## In4Ga2P3As3 (P3m1), at 4 GPa
PET-OMat-S (machine-learned potential) results
lowest ω_opt(Γ) (< 0 if imaginary): 28.12 cm⁻¹

## GaInNa2Se4 (I-4, no. 82), at 1.5 GPa
DFT-PBEsol results
remark: doubtful: it relaxed to a cell whose proportions differ from the given one's by over 8%
lowest ω_opt(Γ) (< 0 if imaginary): 46.40 cm⁻¹

## Fe2BaC2 (I4/mmm, no. 139), -1.5% biaxial strain in the (001) plane
DFT-r2SCAN results
lowest ω_opt(Γ) (< 0 if imaginary): 90.54 cm⁻¹

## CoSi2 (I4/mcm, no. 140), at 1.5 GPa
GFN1-xTB (tight binding) results
lowest ω_opt(Γ) (< 0 if imaginary): 83.52 cm⁻¹